Simulation summary

Task: estimate the GGA-PBEsol result for AlIn3N4 (space group P-43m, No. 215) (+2% (001) biaxial strain).
Answer: atomic volume 14 Å3/atom